First-principles data

SOGGA predicts that Pb2Hg2STe3 (space group C2/m, #12) (remark: doubtful: it includes the strain energy of another functional's geometry) has a formation energy per atom of -0.13 eV per atom.